First-principles data

At the r²SCAN level, ZnAgNiLa<sub>2</sub> in P2<sub>1</sub>/m, #11 shows an unscreened intraband plasma energy of 2.85 eV, a minimum unscreened plasma energy over polarizations of 2.25 eV, a lowest volume plasmon energy E<sub>p</sub> of 11.54 eV, a LSPR quality factor −ε′/ε″ (λ = 633 nm) of 0.30, a solar energy absorption of an opaque layer of 39 % and a luminous transmittance of a 10 nm thick film of 27 %.

According to r²SCAN, AlPd<sub>2</sub>La<sub>2</sub> in P4/mbm, #127 has an unscreened intraband plasma energy of 3.45 eV, a minimum unscreened plasma energy over polarizations of 3.27 eV, a lowest volume plasmon energy E<sub>p</sub> of 11.76 eV, a LSPR quality factor −ε′/ε″ (λ = 633 nm) of 0.24, a solar energy absorption of an opaque layer of 42 % and a luminous transmittance of a 10 nm thick film of 32 %.

According to r²SCAN, CuAu3Zn in C2/c has an unscreened intraband plasma energy of 8.24 eV, a minimum unscreened plasma energy over polarizations of 7.55 eV, a LSPR quality factor −ε′/ε″ (λ = 633 nm) of 3.8, a solar energy absorption of an opaque layer of 19 %, a luminous transmittance of a 10 nm thick film of 51 % and a width of the hyperbolic frequency range of 0.00 eV.

According to r²SCAN, MgZr3N in Pmmm has an unscreened intraband plasma energy of 3.34 eV, a minimum unscreened plasma energy over polarizations of 2.41 eV, a lowest volume plasmon energy E<sub>p</sub> of 13.76 eV, a LSPR quality factor −ε′/ε″ (λ = 633 nm) of 0.11, a solar energy absorption of an opaque layer of 44 % and a luminous transmittance of a 10 nm thick film of 24 %.

At the r²SCAN level, Pt<sub>2</sub>NiSc in P4/mmm, #123 shows an unscreened intraband plasma energy of 4.39 eV, a minimum unscreened plasma energy over polarizations of 4.02 eV, a lowest volume plasmon energy E<sub>p</sub> of 11.75 eV, a solar energy absorption of an opaque layer of 42 %, a luminous transmittance of a 10 nm thick film of 13 % and a width of the hyperbolic frequency range of 0.00 eV.

According to r²SCAN, Zn<sub>2</sub>PdZr in F-43m, #216 has an unscreened intraband plasma energy of 3.62 eV, a lowest volume plasmon energy E<sub>p</sub> of 13.88 eV, an interband absorption onset energy of 0.39 eV, a LSPR quality factor −ε′/ε″ (λ = 633 nm) of 0.12, a solar energy absorption of an opaque layer of 47 % and a luminous transmittance of a 10 nm thick film of 31 %.

At the r²SCAN level, Zn<sub>6</sub>Ca<sub>2</sub>Sr in P6/mmm, #191 shows an unscreened intraband plasma energy of 5.69 eV, a lowest volume plasmon energy E<sub>p</sub> of 10.92 eV, a LSPR quality factor −ε′/ε″ (λ = 633 nm) of 2.1, a solar energy absorption of an opaque layer of 24 %, a luminous transmittance of a 10 nm thick film of 49 % and a width of the hyperbolic frequency range of 0.00 eV.

At the r²SCAN level, Ta<sub>3</sub>As in I-4, #82 shows an unscreened intraband plasma energy of 1.84 eV, a minimum unscreened plasma energy over polarizations of 1.65 eV, a lowest volume plasmon energy E<sub>p</sub> of 21.71 eV, a solar energy absorption of an opaque layer of 42 %, a luminous transmittance of a 10 nm thick film of 19 % and a width of the hyperbolic frequency range of 0.00 eV.

According to r²SCAN, Sn<sub>3</sub>InMg<sub>4</sub>Sr<sub>2</sub> in P-4m2, #115 has an unscreened intraband plasma energy of 3.94 eV, a minimum unscreened plasma energy over polarizations of 0.75 eV, a lowest volume plasmon energy E<sub>p</sub> of 11.51 eV, a solar energy absorption of an opaque layer of 48 %, a luminous transmittance of a 10 nm thick film of 21 % and a width of the hyperbolic frequency range of 0.62 eV.

According to r²SCAN, HfVMo in Imma has an unscreened intraband plasma energy of 4.15 eV, a minimum unscreened plasma energy over polarizations of 3.53 eV, a solar energy absorption of an opaque layer of 36 %, a luminous transmittance of a 10 nm thick film of 12 % and an absorptive part ε<sub>2</sub> of the interband dielectric function averaged from 800 to 2500 nm of 48.

At the r²SCAN level, Ru<sub>2</sub>Ni in Cmcm, #63 shows an unscreened intraband plasma energy of 4.57 eV, a minimum unscreened plasma energy over polarizations of 3.89 eV, a lowest volume plasmon energy E<sub>p</sub> of 9.84 eV, a LSPR quality factor −ε′/ε″ (λ = 633 nm) of 0.32, a solar energy absorption of an opaque layer of 27 % and a luminous transmittance of a 10 nm thick film of 7 %.

According to r²SCAN, Ir<sub>2</sub>LaP in Cmcm, #63 has an unscreened intraband plasma energy of 3.26 eV, a minimum unscreened plasma energy over polarizations of 2.53 eV, a lowest volume plasmon energy E<sub>p</sub> of 15.64 eV, a solar energy absorption of an opaque layer of 50 %, a luminous transmittance of a 10 nm thick film of 23 % and a width of the hyperbolic frequency range of 0.00 eV.

At the r²SCAN level, GaNi<sub>9</sub>As<sub>2</sub> in P4/mmm, #123 shows an unscreened intraband plasma energy of 2.39 eV, a minimum unscreened plasma energy over polarizations of 1.99 eV, a lowest volume plasmon energy E<sub>p</sub> of 18.53 eV, a LSPR quality factor −ε′/ε″ (λ = 633 nm) of 0.65, a solar energy absorption of an opaque layer of 35 % and a luminous transmittance of a 10 nm thick film of 21 %.

At the r²SCAN level, AuMoZr<sub>6</sub> in I4/mmm, #139 shows an unscreened intraband plasma energy of 3.58 eV, a minimum unscreened plasma energy over polarizations of 3.14 eV, a lowest volume plasmon energy E<sub>p</sub> of 15.57 eV, a LSPR quality factor −ε′/ε″ (λ = 633 nm) of 0.15, a solar energy absorption of an opaque layer of 37 % and a luminous transmittance of a 10 nm thick film of 17 %.

At the r²SCAN level, ScInSn in P21/c shows an unscreened intraband plasma energy of 3.27 eV, a minimum unscreened plasma energy over polarizations of 2.97 eV, a lowest volume plasmon energy E<sub>p</sub> of 13.27 eV, a LSPR quality factor −ε′/ε″ (λ = 633 nm) of 0.08, a solar energy absorption of an opaque layer of 37 % and a luminous transmittance of a 10 nm thick film of 15 %.

According to r2SCAN+rVV10, PdAuBi6 in R-3 has an unscreened intraband plasma energy of 5.39 eV, a minimum unscreened plasma energy over polarizations of 5.28 eV, a lowest volume plasmon energy E<sub>p</sub> of 13.98 eV, a LSPR quality factor −ε′/ε″ (λ = 633 nm) of 0.79, a solar energy absorption of an opaque layer of 22 % and a luminous transmittance of a 10 nm thick film of 16 %.

At the r²SCAN level, Sc2RhZn in Pmma shows an unscreened intraband plasma energy of 4.15 eV, a minimum unscreened plasma energy over polarizations of 3.21 eV, a lowest volume plasmon energy E<sub>p</sub> of 12.88 eV, a LSPR quality factor −ε′/ε″ (λ = 633 nm) of 0.31, a solar energy absorption of an opaque layer of 43 % and a luminous transmittance of a 10 nm thick film of 39 %.

According to r²SCAN, Ca4ScZn5 in P4/mmm has an unscreened intraband plasma energy of 5.03 eV, a minimum unscreened plasma energy over polarizations of 4.23 eV, a lowest volume plasmon energy E<sub>p</sub> of 11.89 eV, a LSPR quality factor −ε′/ε″ (λ = 633 nm) of 0.31, a solar energy absorption of an opaque layer of 35 % and a luminous transmittance of a 10 nm thick film of 39 %.

According to r²SCAN, Ta2Ni9Ga in P4/mmm has an unscreened intraband plasma energy of 2.05 eV, a minimum unscreened plasma energy over polarizations of 1.41 eV, a lowest volume plasmon energy E<sub>p</sub> of 16.66 eV, a solar energy absorption of an opaque layer of 38 %, a luminous transmittance of a 10 nm thick film of 13 % and a width of the hyperbolic frequency range of 0.00 eV.

According to r²SCAN, SnGa<sub>2</sub>Mg<sub>8</sub> in C2/m, #12 has an unscreened intraband plasma energy of 5.33 eV, a minimum unscreened plasma energy over polarizations of 5.19 eV, a lowest volume plasmon energy E<sub>p</sub> of 12.25 eV, a LSPR quality factor −ε′/ε″ (λ = 633 nm) of 0.41, a solar energy absorption of an opaque layer of 29 % and a luminous transmittance of a 10 nm thick film of 10 %.

According to r²SCAN, Al<sub>2</sub>Au<sub>4</sub>MgSc in R-3m, #166 has an unscreened intraband plasma energy of 5.96 eV, a minimum unscreened plasma energy over polarizations of 5.73 eV, a lowest volume plasmon energy E<sub>p</sub> of 12.38 eV, a LSPR quality factor −ε′/ε″ (λ = 633 nm) of 0.79, a solar energy absorption of an opaque layer of 29 % and a luminous transmittance of a 10 nm thick film of 27 %.

At the r²SCAN level, Sr2Rh3ZnGa4 in P-4m2 shows an unscreened intraband plasma energy of 4.54 eV, a minimum unscreened plasma energy over polarizations of 3.33 eV, a lowest volume plasmon energy E<sub>p</sub> of 12.48 eV, a LSPR quality factor −ε′/ε″ (λ = 633 nm) of 0.58, a solar energy absorption of an opaque layer of 33 % and a luminous transmittance of a 10 nm thick film of 32 %.

At the r²SCAN level, RhMo<sub>4</sub>Zr<sub>9</sub> in P6<sub>3</sub>/mmc, #194 shows an unscreened intraband plasma energy of 2.19 eV, a lowest volume plasmon energy E<sub>p</sub> of 18.33 eV, a LSPR quality factor −ε′/ε″ (λ = 633 nm) of 0.18, a solar energy absorption of an opaque layer of 36 %, a luminous transmittance of a 10 nm thick film of 17 % and a width of the hyperbolic frequency range of 0.00 eV.

According to r²SCAN, Sn<sub>2</sub>In<sub>3</sub>AgCa<sub>3</sub> in P-62m, #189 has an unscreened intraband plasma energy of 3.23 eV, a minimum unscreened plasma energy over polarizations of 3.05 eV, a lowest volume plasmon energy E<sub>p</sub> of 11.61 eV, a LSPR quality factor −ε′/ε″ (λ = 633 nm) of 0.29, a solar energy absorption of an opaque layer of 40 % and a luminous transmittance of a 10 nm thick film of 19 %.

At the r²SCAN level, Ru<sub>5</sub>Ti<sub>4</sub>Hf in P4/mmm, #123 shows an unscreened intraband plasma energy of 4.42 eV, a minimum unscreened plasma energy over polarizations of 4.24 eV, a lowest volume plasmon energy E<sub>p</sub> of 10.76 eV, a solar energy absorption of an opaque layer of 44 %, a luminous transmittance of a 10 nm thick film of 11 % and a width of the hyperbolic frequency range of 0.00 eV.

According to r²SCAN, Sr2Al2Si3 in C2/m has an unscreened intraband plasma energy of 2.11 eV, a minimum unscreened plasma energy over polarizations of 1.47 eV, a lowest volume plasmon energy E<sub>p</sub> of 13.32 eV, a solar energy absorption of an opaque layer of 60 %, a luminous transmittance of a 10 nm thick film of 28 % and a width of the hyperbolic frequency range of 0.00 eV.

At the r²SCAN level, ZnMg<sub>3</sub>Sr<sub>2</sub> in R-3m, #166 shows an unscreened intraband plasma energy of 4.52 eV, a lowest volume plasmon energy E<sub>p</sub> of 9.93 eV, a LSPR quality factor −ε′/ε″ (λ = 633 nm) of 2.0, a solar energy absorption of an opaque layer of 25 %, a luminous transmittance of a 10 nm thick film of 48 % and a width of the hyperbolic frequency range of 0.00 eV.

At the r²SCAN level, Sr2Mg3ZnGe4 in P-4m2 shows an unscreened intraband plasma energy of 4.78 eV, a minimum unscreened plasma energy over polarizations of 0.72 eV, a lowest volume plasmon energy E<sub>p</sub> of 12.81 eV, a solar energy absorption of an opaque layer of 47 %, a luminous transmittance of a 10 nm thick film of 29 % and a width of the hyperbolic frequency range of 1.11 eV.

At the r²SCAN level, RhSc<sub>2</sub> in Fd-3m, #227 shows an unscreened intraband plasma energy of 1.49 eV, a lowest volume plasmon energy E<sub>p</sub> of 10.45 eV, a solar energy absorption of an opaque layer of 43 %, a luminous transmittance of a 10 nm thick film of 18 % and an absorptive part ε<sub>2</sub> of the interband dielectric function averaged from 800 to 2500 nm of 43.

According to r²SCAN, Pd<sub>2</sub>IrY<sub>3</sub> in Cmmm, #65 has an unscreened intraband plasma energy of 5.18 eV, a minimum unscreened plasma energy over polarizations of 5.03 eV, a lowest volume plasmon energy E<sub>p</sub> of 11.25 eV, a LSPR quality factor −ε′/ε″ (λ = 633 nm) of 0.57, a solar energy absorption of an opaque layer of 39 % and a luminous transmittance of a 10 nm thick film of 44 %.

At the r²SCAN level, HfZrAuN in Cmcm shows an unscreened intraband plasma energy of 3.26 eV, a minimum unscreened plasma energy over polarizations of 2.51 eV, a lowest volume plasmon energy E<sub>p</sub> of 15.06 eV, a LSPR quality factor −ε′/ε″ (λ = 633 nm) of 0.01, a solar energy absorption of an opaque layer of 45 % and a luminous transmittance of a 10 nm thick film of 23 %.

At the r²SCAN level, Ta2NiIr in I4/mmm shows an unscreened intraband plasma energy of 6.29 eV, a lowest volume plasmon energy E<sub>p</sub> of 16.03 eV, a LSPR quality factor −ε′/ε″ (λ = 633 nm) of 0.04, a solar energy absorption of an opaque layer of 35 %, a luminous transmittance of a 10 nm thick film of 14 % and a width of the hyperbolic frequency range of 0.00 eV.